Q: What does DFT (r2SCAN) give for Ge3 Li1 Sb1 Te5 (0001) in R3m, No. 160?
A: The E_surf is 0.3 J m-2.

Q: What does hybrid DFT (HSE06) give for Cu1 Ga1 Mg2 S4 in I4̄2m, No. 121?
A: The calculated direct gap E_g^dir is 2.98 eV, the calculated E_g^SOC is 2.97 eV, the D_calc is 3.09 g/cc and the signed distance to the hull of all other phases (positive above) is 25 meV/atom.

Task: estimate the DFT (r2SCAN) result for Pt1 Si3 Sr2 in P6/mmm, No. 191.
Answer: net magnetic moment μ 0.0 μ_B/atom

Q: What does r2SCAN+rVV10 give for ordered Hg₀.₅Cd₀.₅Te₀.₅S₀.₅ in R3m, No. 160?
A: The shear modulus is 13 GPa and the tensile modulus is 37 GPa.

Q: What does r2SCAN+rVV10 give for ordered CdSe₀.₅S₀.₅ (103) in I4̄2d, No. 122?
A: The E_surf is 0.7 J m-2.

Q: What does r2SCAN, with independent particles give for Mn1 Sn3 in P1̄, No. 2?
A: The k_film(248 nm) is 2.83 and the n (film, λ = 248 nm) is 1.07.

Task: estimate the a fit to the RPA's screening (on r2SCAN's bands) result for Cd2 Mg1 Se3 in Imm2, No. 44.
Answer: inverse screening length 1.16 Å⁻¹

Q: What does r2SCAN, from the optical spectrum give for HgSbP in R3m?
A: The ħω_p (Drude) is 1.88 eV.